* scandium dodecaboride (Fm-3m, #225), (001) surface plane, t_film = 3.7 Å: optB88-vdW computed band gap 0.00 eV [experimental value: bulk ScB12 (phase not stated): band gap 0 eV (a metal, no gap)]
* ordered Hf0.5Zr0.5O2 (Pmmn, #59), (010) surface plane, t_film = 7.1 Å: MACE-MPA-0+D3(BJ) (machine-learned potential) surface energy 1.29 J/m2
* YAl2N3 (Cmc2_1, #36): LDA computed smallest direct gap 2.341 eV
* Cs4TiGeCl12 (R-3m, #166): PBE lattice constant a 7.496 Å, lattice constant c 36.70 Å
* Ga5N2P2As (R3m, #160), (11-20) surface plane, t_film = 3.6 Å: LDA mean distance to the nearest neighbour 2.023 Å, distance between the film's outermost nuclei 2.815 Å, shortest distance between two atoms 1.830 Å
* ordered Ga0.5Al0.5As0.5P0.5 (Cm, #8), (010) surface plane, t_film = 17.7 Å: PBE (remark: doubtful: it includes the strain energy of another functional's geometry) surface energy 0.73 J/m2
* ordered LiIn0.25Ga0.75Se2 (R3m, #160): PBE volume 24.9 Å³/atom
* Hg2ZnTe3, (010) film, about 13 Å thick ({110} on the underlying cubic axes): HSE06@PBE electron affinity 3.81 eV